Simulation summary

AgLaSeTe [#166] by optB88-vdW → electron effective mass m* 0.45 m_e
PbCd5Te2S4 [P1] by SOGGA → electron effective mass m* 0.27 m_e
TlRb$_2$NaF$_6$ [#148] by r²SCAN+rVV10 → electron effective mass m* 0.73 m_e
CaMgAsH [P4/nmm] by LDA+SOC → electron effective mass m* 0.37 m_e
InYO$_3$ [#62] by LDA → electron effective mass m* 0.39 m_e
Li$_2$GeSe$_3$ [#44] by r²SCAN → electron effective mass m* 0.36 m_e
VGaO$_4$ [#82] by r²SCAN → electron effective mass m* 2.01 m_e
ScLuAs$_2$O$_8$ [#82] by r²SCAN → electron effective mass m* 1.11 m_e
Au$_3$AsS$_4$ [#31] by HSE06 (remark: doubtful: it relaxed to a cell whose proportions differ from the given one's by over 8%) → electron effective mass m* 2.43 m_e
MgLa2HfO6 [R3] by HSE06 (remark: doubtful) → electron effective mass m* 1.55 m_e
VRbOBr$_2$Cl$_2$ [#5] by PBEsol (remark: doubtful) → electron effective mass m* 2.37 m_e
HfCs$_2$Cl$_4$Br$_2$ [#12] by r²SCAN (remark: doubtful) → electron effective mass m* 2.15 m_e